[r2SCAN] Ta2WRu5B2 (P4/mbm): worst-axis ρ_0λ = 362 ×10⁻¹⁶ Ω m²